| formula | system | method | remark | min. d(H–Ti), adsorbate H to surface Ti [angstrom] | min. d(B–O), adsorbate B to surface O [angstrom] | largest-magnitude change in B-H bond length on adsorption (signed) [angstrom] |
|---|---|---|---|---|---|---|
| BH3-adsorbed hydroxylated anatase TiO2 (001) surface, 4.7 terminal OH groups/nm² | 0.78 intact molecules per nm² | r2SCAN+rVV10 | the real surface's reconstruction is left out; at best metastable, as a reacted form is lower in r2SCAN+rVV10 | 1.95 | 1.53 | 0.079 |